Calculated properties

| formula | symmetry | system | functional | result | experiment |
|---|---|---|---|---|---|
| ordered W0.8Mo0.2 | - | (100) surface slab, around 13 Å thick, {211} surface in the parent cubic setting | DFT-PBEsol | E_vac − EF 4.44 eV | - |
| GaAlP2 | R3m | (11-20) surface, 5.8 Å film | HSE06@PBE | E_vac − E_VBM 6.03 eV | - |
| CuO (copper monoxide) | P42/mmc, tetragonal | (1 0 1) surface, 5.1-Å-thick slab | DFT-r2SCAN | surface energy γ 0.66 J/m2 | - |
| W-Mo-Cu-Al compound WMoCuAl5 | P4/mmm, tetragonal | - | revPBE | density of states N(E) averaged over approximately EF ± 0.4 eV 0.169 states/eV per atom | - |
| FeNi3ZnAl3 | P4mm | - | DFT-PBE | heat of formation -0.49 eV per atom | - |
| PbSe (lead monoselenide) | - | (110) surface slab, ~13 Å thick, outermost Pb replaced by Ge | r2SCAN+rVV10 | E_vac − E_VBM 5.49 eV | - |
| L10 VIr | P4/mmm | under +0.75% of biaxial strain in the (001) plane | DFT-PBEsol | lattice parameter a 2.741 Å; unit-cell edge length c 3.606 Å | unstrained VIr (tetragonally distorted CsCl type, P4/mmm): a = 2.74, c = 3.68 Å |
| hafnium titanium niobium oxide (Hf2TiNbO8) | I-4m2, tetragonal | - | DFT-PBEsol | volume 10.2 Å3/atom | - |